formula; symmetry; theory; result
La3S4; I-43d, #220; r2SCAN; "imaginary part of the interband dielectric function at 3 eV 1.5; imaginary part of the interband dielectric function at 5 eV 8.5"
LaPdAl3; I4mm, #107; r2SCAN; "imaginary part of the interband dielectric function at 0.5 eV 54; imaginary part of the interband dielectric function at 0.75 eV 53; imaginary part of the interband dielectric function at 1 eV 32; imaginary part of the interband dielectric function at 1.25 eV 22; imaginary part of the interband dielectric function at 1.5 eV 27; imaginary part of the interband dielectric function at 2 eV 19"
Cu2TiGa; F-43m, #216; r2SCAN; "imaginary part of the interband dielectric function at 3 eV 9.4; imaginary part of the interband dielectric function at 5 eV 13"
BaAuSn2; Cmcm, #63; r2SCAN; "imaginary part of the interband dielectric function at 3 eV 19; imaginary part of the interband dielectric function at 5 eV 4.8"